{"formula": "IrCuAl6", "sg": "P-6m2, No. 187", "case": "3 GPa", "xc": "PBE", "ΔV/V [%]": -2.545}
{"formula": "V6As5P", "sg": "P-62m, No. 189", "case": "6 GPa", "xc": "PBEsol", "ΔV/V [%]": -3.693}
{"formula": "CrNbS4", "sg": "P-6m2, No. 187", "case": "4 GPa", "xc": "rVV10", "remark": "doubtful", "ΔV/V [%]": -6.622}
{"formula": "CuPt-ordered InGaP2", "case": "1 GPa", "xc": "PBEsol", "ΔV/V [%]": -1.309}
{"formula": "wurtzite AlP", "case": "8 GPa", "xc": "PBEsol", "ΔV/V [%]": -7.546}
{"formula": "Mn2SSe", "sg": "P-6m2, No. 187", "case": "10 GPa", "xc": "PBEsol", "ΔV/V [%]": -18.15}
{"formula": "Pb2SnTi3O9", "sg": "P4/mmm", "case": "at 8 GPa", "xc": "PBE", "ΔV/V [%]": -4.129}
{"formula": "Ca2TiCrO6", "sg": "P4/mmm, No. 123", "case": "4 GPa", "xc": "PBE", "ΔV/V [%]": -2.130}
{"formula": "Sr2HfMnO6", "sg": "P4/mmm, No. 123", "case": "20 GPa", "xc": "PBEsol", "remark": "not the ground state", "ΔV/V [%]": -8.841}
{"formula": "Pb2CoZnS4", "sg": "P4/mmm, No. 123", "case": "1 GPa", "xc": "PBEsol", "ΔV/V [%]": -2.147}
{"formula": "RuMo4", "sg": "I4/mmm, No. 139", "case": "1.5 GPa", "xc": "PBE", "ΔV/V [%]": -0.576}
{"formula": "SrAl2ZrO6", "sg": "P4/mmm, No. 123", "case": "8 GPa", "xc": "r2SCAN", "ΔV/V [%]": -3.395}
{"formula": "PbCdS2", "sg": "P3m1, No. 156", "case": "4 GPa", "xc": "r2SCAN", "ΔV/V [%]": -7.836}
{"formula": "Pb2ZrTiO6", "sg": "P4/mmm", "case": "at 9 GPa", "xc": "PBE", "ΔV/V [%]": -4.888}
{"formula": "In3Ga2P3As2", "sg": "R3m", "case": "at 3 GPa", "xc": "PBEsol", "ΔV/V [%]": -4.019}
{"formula": "ZrSiO4", "sg": "R-3m, No. 166", "case": "4 GPa", "xc": "PBE", "ΔV/V [%]": -4.008}
{"formula": "SnMgO2", "sg": "P4mm, No. 99", "case": "4 GPa", "xc": "PBE+D3(BJ)", "ΔV/V [%]": -12.32}
{"formula": "In2PSb", "sg": "R3m, No. 160", "case": "4 GPa", "xc": "PBEsol", "ΔV/V [%]": -6.307}
{"formula": "HgZnSe2", "sg": "P3m1, No. 156", "case": "1.5 GPa", "xc": "PBE", "ΔV/V [%]": -2.881}
{"formula": "TaVSe5", "sg": "I4mm, No. 107", "case": "1 GPa", "xc": "PBEsol", "ΔV/V [%]": -2.172}
{"formula": "YbZnS2", "sg": "R-3m, No. 166", "case": "2 GPa", "xc": "PBE", "ΔV/V [%]": -2.521}
{"formula": "rutile-type CaBr2", "sg": "P42/mnm", "case": "at 3 GPa", "xc": "r2SCAN", "ΔV/V [%]": -8.098}
{"formula": "MgAl2CGe", "sg": "P3m1, No. 156", "case": "6 GPa", "xc": "r2SCAN", "ΔV/V [%]": -5.820}
{"formula": "CoAuCu2Sn4", "sg": "P3m1, No. 156", "case": "4.5 GPa", "xc": "PBE", "ΔV/V [%]": -4.484}
{"formula": "MgZn2O3", "sg": "P63mc, No. 186", "case": "12 GPa", "xc": "r2SCAN", "ΔV/V [%]": -6.975}
{"formula": "Au2GaAlS4", "sg": "I-4", "case": "at 4.5 GPa", "xc": "PBE", "ΔV/V [%]": -5.366}
{"formula": "CsYO2", "sg": "P63/mmc, No. 194", "case": "3 GPa", "xc": "PBEsol", "ΔV/V [%]": -3.143}
{"formula": "Cs2SnClI5", "sg": "I4mm, No. 107", "case": "1 GPa", "xc": "PBE", "ΔV/V [%]": -9.662}
{"formula": "PtSiCSn", "sg": "R3m, No. 160", "case": "8 GPa", "xc": "rev-vdW-DF2", "ΔV/V [%]": -4.847}
{"formula": "AgIn2", "sg": "I4/mmm, No. 139", "case": "0.5 GPa", "xc": "PBE", "ΔV/V [%]": -1.027}
{"formula": "Pb5C3Ge2", "sg": "R3m", "case": "at 3 GPa", "xc": "PBE", "ΔV/V [%]": -5.929}
{"formula": "MgCdC12", "sg": "P6/mmm", "case": "at 20 GPa", "xc": "PBEsol", "ΔV/V [%]": -23.24}